Simulation summary

a-Al2O3 with a surface OH coverage of 7.2 per nm², reaction Mo(CO)6 → Mo(CO)5* + CO at a full inhibitor layer of 1,3-dimethylimidazol-2-ylidene (bound by IMe → IMe*; 0.9 per nm²), simulation cell cross-section 1.11 nm²
functional: ωB97M-V//r2SCAN+rVV10
remark: not checked against measurements; one patch of a glass that a learned potential made; the slab has a lower form
ETS relative to the separated reactants: 0.22 eV
activation energy Ea referenced to the adsorbed state: 1.12 eV
E(adsorbed products) − E(separated reactants): -0.45 eV
reaction energy to the fully separated products, referenced to the separated reactants: -0.23 eV

amorphous SiO2 with 4.1 OH per nm², reaction [C6H4N3]* + RuO4 → [C6H4N3]O2RuO2* at a full inhibitor layer of benzotriazole (bound by benzotriazole + OH* → C6H4N3* + H2O; 2.1 per nm²), less one molecule per cell,, 1.45 nm² cell
functional: r2SCAN+rVV10
remark: not checked against measurements; a higher saddle may lie on the way; an unconfirmed saddle; one patch of a glass that a learned potential made; the reference layer relaxed to a lower form; the slab has a lower form
ETS relative to the separated reactants: 0.28 eV
activation energy Ea referenced to the adsorbed state: 0.77 eV

bare (110) face of tungsten, reaction [C4H7O]* + Mo(NtBu)2(NMe2)2 → NMe2* + [C4H7O]Mo(NtBu)2(NMe2)* (Mo(NtBu)2(NMe2)2 = bis(tert-butylimido)bis(dimethylamido)molybdenum) at a full inhibitor layer of butanal (bound by butanal → C4H7O* + ½ H2; 4.0 per nm²), simulation cell cross-section 1.48 nm²
functional: optB88-vdW//r2SCAN+rVV10
remark: not checked against measurements; a higher saddle may lie on the way; the top may be a constrained point on the way into the layer
ETS relative to the separated reactants: 3.03 eV
activation energy Ea referenced to the adsorbed state: 4.01 eV

amorphous Si3N4 with 4.3 NH2 and 4.3 NH per nm², reaction [CH3O3S]* + Ru(tmm)(CO)3 → [CH3O3S]Ru(tmm)(CO)2* + CO (Ru(tmm)(CO)3 = tricarbonyl(trimethylenemethane)ruthenium) at a full inhibitor layer of methanesulfonic acid (bound by MeSO3H + NH2* → CH3SO3* + NH3; 3.4 per nm²), less one molecule per cell,, 1.16 nm² cell
functional: rev-vdW-DF2//r2SCAN+rVV10
remark: not checked against measurements; an unconfirmed saddle; its edge-sharing tetrahedra may be unusually reactive; one patch of a glass that a learned potential made; the slab has a lower form
ETS relative to the separated reactants: 1.32 eV
activation energy Ea referenced to the adsorbed state: 1.90 eV

a-HfO2 with a surface OH coverage of 6.7 per nm², reaction [C5H7O2]* + HfCp(NMe2)3 → NMe2* + [C5H7O2]Hf(C5H5)(NMe2)2* (HfCp(NMe2)3 = (cyclopentadienyl)tris(dimethylamido)hafnium) at a full inhibitor layer of acetylacetone (enol) (bound by Hacac + OH* → C5H7O2* + H2O; 3.3 per nm²), simulation cell cross-section 1.19 nm²
functional: r2SCAN+rVV10
remark: not checked against measurements; a higher saddle may lie on the way; from a constrained structure, not a true saddle; one patch of a glass that a learned potential made
ETS relative to the separated reactants: 1.45 eV
activation energy Ea referenced to the adsorbed state: 2.18 eV

bare (111) face of copper, reaction Hf(NMe2)4 → C8H23HfN4* + H* (by C-H scission; Hf(NMe2)4 = tetrakis(dimethylamido)hafnium) at a full inhibitor layer of iodoethane (bound by EtI → C2H5* + I*; 2.7 per nm²), simulation cell cross-section 1.48 nm²
functional: optB88-vdW//r2SCAN+rVV10
remark: not checked against measurements; the inhibitors move aside, over an unknown barrier
ETS relative to the separated reactants: 0.02 eV
activation energy Ea referenced to the adsorbed state: 0.90 eV

w-CoO(0001) with a bridging OH density of 5.7 × 10¹⁴ cm⁻² (Co native oxide model), reaction [C6H6N]* + Hf(NMe2)4 → NMe2* + [C6H6N]Hf(NMe2)3 (Hf(NMe2)4 = tetrakis(dimethylamido)hafnium) at a full inhibitor layer of aniline (bound by aniline + OH* → C6H6N* + H2O; 3.6 per nm²), less one molecule per cell,, simulation cell cross-section 1.40 nm²
functional: HSE06-D3(BJ)//r2SCAN+rVV10
remark: not checked against measurements; a higher saddle may lie on the way; from a constrained structure, not a true saddle; the products lie above the transition state; the top may be a constrained point on the way into the layer
ETS relative to the separated reactants: -0.53 eV

bare Ru(0001), reaction AlMe2(OiPr) → AlMe(OiPr)* + Me* (AlMe2(OiPr) = isopropoxodimethylaluminium) at a full inhibitor layer of butanethiol (bound by BuSH → C4H9S* + ½ H2; 5.7 per nm²), less one molecule per cell,, 1.57 nm² cell
functional: rev-vdW-DF2//r2SCAN+rVV10
remark: not checked against measurements; the top may be a constrained point on the way into the layer
ETS relative to the separated reactants: -0.18 eV

ZrO2 glass, reaction Zr-O + H2O → Zr-OH + H-O of one molecule with one Zr-O bond, for one representative 2.02 Å Zr–O bond, attacked Zr coordinated by 7 O, leaving O by 3 Zr, at 107° and 145° to the breaking bond
functional: r2SCAN+rVV10
remark: barely checked against measurements; a learned potential made the glass; other bonds change too; probably about 0.2 eV too low, to judge by coupled cluster on molecules; the search is unsure in glasses with a metal; the attacked bond doesn't fully break
relative TS energy ΔETS (w.r.t. the gas-phase reactant and guest-free glass): 1.31 eV

amorphous HfSiO4, reaction Hf-O + H2O → Hf-OH + H-O of one molecule with one Hf-O bond, mean over 3 typical bonds
functional: r2SCAN on r2SCAN+rVV10 geometries
remark: barely checked against measurements; a learned potential made the glass; probably about 0.2 eV too low, to judge by coupled cluster on molecules; the search is unsure in glasses with a metal; many such bonds gave no path; at some sites the attacked bond doesn't fully break
relative TS energy ΔETS (w.r.t. the gas-phase reactant and guest-free glass): 0.52 eV

bare (110) face of molybdenum, reaction MoOF4 → MoOF4* (between the inhibitors) at a full inhibitor layer of butanethiol (bound by BuSH → C4H9S* + ½ H2; 5.9 per nm²), less one molecule per cell,, simulation cell cross-section 1.54 nm²
functional: optB88-vdW//r2SCAN+rVV10
remark: not checked against measurements; the inhibitors move aside, over an unknown barrier; the top may be a constrained point on the way into the layer
ETS relative to the separated reactants: -1.22 eV

bare TiN(100), reaction Mo(NtBu)2(NMe2)2 → Mo(NtBu)2(NMe2)* + NMe2* (Mo(NtBu)2(NMe2)2 = bis(tert-butylimido)bis(dimethylamido)molybdenum) at a full inhibitor layer of 3-hexyne (bound by hexyne → C6H9* + ½ H2; 2.8 per nm²), less one molecule per cell,, 1.78 nm² cell
functional: r2SCAN+rVV10
remark: not checked against measurements; from a constrained structure, not a true saddle
ETS relative to the separated reactants: 0.41 eV
activation energy Ea referenced to the adsorbed state: 1.47 eV
transition-state destabilization by the inhibitor (positive if raised), inhibited minus uninhibited surface at their respective best sites: 3.43 eV

bare Co(0001), reaction [C5H7O2]* + Hf(NMe2)4 → NMe2* + [C5H7O2]Hf(NMe2)3* (Hf(NMe2)4 = tetrakis(dimethylamido)hafnium) at a full inhibitor layer of acetylacetone (enol) (bound by Hacac → C5H7O2* + ½ H2; 2.7 per nm²), less one molecule per cell,, 1.47 nm² cell
functional: rev-vdW-DF2//r2SCAN+rVV10
remark: not checked against measurements; from a constrained structure, not a true saddle
ETS relative to the separated reactants: 0.02 eV
activation energy Ea referenced to the adsorbed state: 0.40 eV

porous organosilicate glass (SiCOH) with two methyl groups to three Si (modelled as Si27C18O45H54), reaction Si-CH3 + HF → Si-F + CH4 of one molecule with one Si-CH3 bond, lowest found in a search over such bonds
functional: PBE0-D3(BJ) on r2SCAN+rVV10 geometries
remark: barely checked against measurements; the glass is a bond-switching model; probably about 0.2 eV too low, to judge by coupled cluster on molecules
relative TS energy ΔETS (w.r.t. the gas-phase reactant and guest-free glass): 1.46 eV

phosphorus-doped oxide (PSG) with 1 P per 8 Si (Si32P4O74 cell), reaction P=O + H2O → P(OH)-OH of one molecule with one P=O bond, one typical 1.45 Å bond, attacked P center with r_P–O = 1.45/1.57/1.57/1.58 Å, O of P=O coordinated by 1 P
functional: r2SCAN on r2SCAN+rVV10 geometries
remark: barely checked against measurements; the glass is a bond-switching model; probably about 0.2 eV too low, to judge by coupled cluster on molecules
relative TS energy ΔETS (w.r.t. the gas-phase reactant and guest-free glass): 1.29 eV
activation energy relative to the molecule's lowest-energy state next to the bond: 1.59 eV

bare Pt(111), reaction MoO2Cl2 → MoO2Cl* + Cl*, 1.07 nm² cell
functional: optB88-vdW//r2SCAN+rVV10
remark: r2SCAN+rVV10 missed its lab check on barriers; a higher saddle may lie on the way; a lower path may exist; its electronic state is in doubt
ETS relative to the separated reactants: -1.11 eV

organosilicate glass (SiCOH) with 25% of its bridges as Si-CH2-Si (Si32C16O48H32 model), reaction Si-C + HCl → Si-Cl + H-C of one molecule with one Si-C bond, single typical site: bond length 1.85 Å, Si under attack with 2 O and 2 C neighbors, departing C with 2 H and 2 Si neighbors and angles to the bond of 110°, 110° and 111°
functional: r2SCAN+rVV10
remark: barely checked against measurements; the glass is a bond-switching model; probably about 0.2 eV too low, to judge by coupled cluster on molecules
relative TS energy ΔETS (w.r.t. the gas-phase reactant and guest-free glass): 1.53 eV
activation energy relative to the molecule's lowest-energy state next to the bond: 2.05 eV

Si4O5N2 glass, reaction Si-N + HF → Si-F + H-N of one molecule with one Si-N bond, for one typical Si–N bond of length 1.71 Å, Si bound to 1 O and 3 N, departing N bound to 3 Si, Si–N–Si angles of 113° and 119° to this bond
functional: r2SCAN+rVV10
remark: barely checked against measurements; a learned potential made the glass; probably about 0.2 eV too low, to judge by coupled cluster on molecules; the attacked bond doesn't fully break
relative TS energy ΔETS (w.r.t. the gas-phase reactant and guest-free glass): 1.02 eV
activation energy relative to the molecule's lowest-energy state next to the bond: 1.55 eV